Computed values

SiHI2 adsorbed on Ni/Si-terminated NiSi(111) precovered with 1.9 Me-amd per nm², 1.54 nm² cell, Me-amd: N,N'-dimethylacetamidinate
functional: RPBE//rev-vdW-DF2
remark: the same calculation in rev-vdW-DF2 missed its lab check on clean surfaces; the layer rearranges into a higher form than its reference, and a lower one may exist; an adsorbed state may be short-lived; the search may have missed a lower arrangement of the layer; the clean surface's cell may differ in width
weakening of adsorption relative to the clean surface (positive if weaker): -0.10 eV

NH3 on MeCp-covered Ir(211) (MeCp coverage 1.6 nm⁻²), supercell area of 1.82 nm²
functional: RPBE//rev-vdW-DF2
remark: the same calculation in rev-vdW-DF2 missed its lab check on clean surfaces; the clean surface's cell may differ in width
weakening of adsorption relative to the clean surface (positive if weaker): 0.35 eV

(CH3)3CN-precovered Mo(321) (3.0 (CH3)3CN per nm²) with adsorbed CH3O, supercell area of 1.67 nm²
functional: RPBE//rev-vdW-DF2
remark: the same calculation in rev-vdW-DF2 missed its lab check on clean surfaces; the layer has a lower arrangement that the search missed; the search may have missed a lower arrangement of the layer; the clean surface's cell may differ in width
weakening of adsorption relative to the clean surface (positive if weaker): 0.61 eV

(CH3)3CNH2 adsorbed on Rh(111) precovered with 1.9 (Cp) per nm², 1.57 nm² cell
functional: optB88-vdW//rev-vdW-DF2
remark: the same calculation in rev-vdW-DF2 missed its lab check on clean surfaces; the clean surface's cell may differ in width
weakening of adsorption relative to the clean surface (positive if weaker): 0.15 eV